First-principles data

Calculations on Cs2Ru(NO)Cl5·2H2O (P21/c) with r2SCAN yield a m_h* along b of 14 m_e.

Calculations on RbPbGaF6 (P312) with r2SCAN yield a hole eff. mass (ab plane) of 4.9 m_e.

Calculations on KAl2Br7 (P2_1/c) with r2SCAN+rVV10 yield a m_h* along b of 6.1 m_e, an effective mass of holes in the a direction of 6.8 m_e and an effective mass of holes along c* of 10 m_e.

With r2SCAN+rVV10, we obtain for C19H18N2 (P-1) a hole effective mass along a direction 24° from [01−1] of 1.4 m_e, a hole effective mass along a direction 18° from [10−1] of 6.9 m_e and a hole effective mass along a direction 13° from [111] of 42 m_e.

With r2SCAN, we obtain for Ba3In2O5Cl2 (I4/mmm) a hole eff. mass (ab plane) of 0.57 m_e.

With r2SCAN+rVV10, we obtain for SrSnSeS (Pmm2) a m_h* along b of 0.093 m_e, a m_h* along c of 0.23 m_e and an effective mass of holes in the a direction of 0.28 m_e.

Calculations on BaIn2SnBr6 (R3) with r2SCAN+rVV10 yield a hole eff. mass (ab plane) of 1.8 m_e and a m_h* along c of 2.3 m_e.

Calculations on CeAuBr6 (C2/m) with r2SCAN+rVV10 yield a m_h* along c of 0.88 m_e and a m_h* along b of 1.9 m_e.

Calculations on C18H16N2O6 (P-1) with r2SCAN+rVV10 yield a hole effective mass along a direction 28° from [011] of 1.2 m_e and a hole effective mass along a direction 4° from [01−1] of 2.8 m_e.

Calculations on CsInSiO4 (Imm2) with r2SCAN yield an effective mass of holes in the a direction of 2.6 m_e, a m_h* along c of 3.5 m_e and a m_h* along b of 30 m_e.

With r2SCAN+U+rVV10, we obtain for Fe2InBr8 (Cm) a m_h* along c of 4.8 m_e and a m_h* along b of 25 m_e.

Calculations on Y3AlO6 (Cmc2_1) with r2SCAN yield a m_h* along c of 0.77 m_e, a m_h* along b of 8.4 m_e and an effective mass of holes in the a direction of 13 m_e.

Calculations on Hf2ON2 (I4/mmm) with r2SCAN yield a hole eff. mass (ab plane) of 0.43 m_e.

Calculations on K3La3SnS8 (R-3m) with r2SCAN+rVV10 yield a hole eff. mass (ab plane) of 1.5 m_e and a m_h* along c of 7.3 m_e.

Calculations on NiGa2MoO6 (C2/c) with r2SCAN+U yield a hole effective mass along a direction 18° from [101] of 11 m_e, a m_h* along b of 22 m_e and a hole effective mass along a direction 16° from [10−1] of 23 m_e.

Calculations on Rb2Zn5As4 (Cmcm) with r2SCAN yield an effective mass of holes in the a direction of 0.26 m_e, a m_h* along c of 0.81 m_e and a m_h* along b of 0.93 m_e.

Calculations on RbLaTiO4 (P4/nmm) with r2SCAN yield a hole eff. mass (ab plane) of 6.2 m_e and a m_h* along c of 21 m_e.

Calculations on K2TiMo3O12 (R-3m) with r2SCAN yield a hole eff. mass (ab plane) of 2.4 m_e and a m_h* along c of 1.5 m_e.

Calculations on Sr2ScAlS5 (Cmc2_1) with r2SCAN yield a m_h* along b of 0.84 m_e, an effective mass of holes in the a direction of 2.8 m_e and a m_h* along c of 3.2 m_e.

Calculations on Li2NpSn3Se6 (C2/m) with r2SCAN+rVV10 yield a hole effective mass at 2° from the normal to the ab plane of 0.42 m_e, a hole band mass in a direction inclined at 2° to [100] of 0.66 m_e and a m_h* along b of 1.2 m_e.

Calculations on C18F16 (P-1) with r2SCAN+rVV10 yield a hole band mass in a direction inclined at 5° to [100] of 4.2 m_e and a hole effective mass along a direction 6° from [01−1] of 33 m_e.

Calculations on InUBr6 (R-3) with r2SCAN+U yield a hole eff. mass (ab plane) of 4.7 m_e and a m_h* along c of 1.6 m_e.

With r2SCAN+rVV10, we obtain for Fr3Sb2Cl9 (P-3m1) a hole eff. mass (ab plane) of 1.4 m_e and a m_h* along c of 0.56 m_e.

Calculations on Ba3Ga2TiO8 (P-3m1) with r2SCAN yield a hole eff. mass (ab plane) of 3.4 m_e and a m_h* along c of 11 m_e.

Calculations on Ba4BiInO8 (Cmmm) with r2SCAN yield an effective mass of holes in the a direction of 1.7 m_e, a m_h* along c of 1.7 m_e and a m_h* along b of 8.1 m_e.

With r2SCAN, we obtain for BaZr2F10 (C2/c) a m_h* (6° from c) of 12 m_e.

Calculations on C17H13ClN2O (P-1) with r2SCAN+rVV10 yield a hole effective mass m_h* at 5° from [010] of 3.9 m_e, a m_h at 8° to the (100) plane normal of 5.0 m_e and a hole effective mass at 3° from the normal to the ab plane of 34 m_e.

With r2SCAN+U+rVV10, we obtain for YMnCl6 (C2) a hole effective mass along a direction 10° from [101] of 1.0 m_e, a m_h* along b of 2.4 m_e and a hole effective mass along a direction 8° from [10−1] of 23 m_e.

Calculations on Tl3BiI4Br2 (C2) with r2SCAN+rVV10 yield a hole effective mass along a direction 3° from [101] of 0.51 m_e, a m_h* along b of 0.55 m_e and a hole effective mass along a direction 6° from [10−1] of 1.1 m_e.

Calculations on Y2ScN3 (Immm) with r2SCAN yield a m_h* along b of 0.43 m_e, an effective mass of holes in the a direction of 0.55 m_e and a m_h* along c of 0.58 m_e.

With r2SCAN+rVV10, we obtain for Tl2LaBiSe4 (P2/m) a hole effective mass at 4° from the normal to the ab plane of 0.31 m_e and a hole mass transverse to that direction of 0.49 m_e.

Calculations on SrAg2MnCl6 (R-3) with r2SCAN+U+rVV10 yield a hole eff. mass (ab plane) of 5.0 m_e and a m_h* along c of 36 m_e.